At the LDA level, CoCu$_{2}$Al$_{3}$ (C2/m, no. 12) (remark: doubtful: it includes the strain energy of another functional's geometry) shows an excess enthalpy over a mechanical mixture of Pm-3m CoAl and Pm-3m CuAl of -34.68 meV atom⁻¹.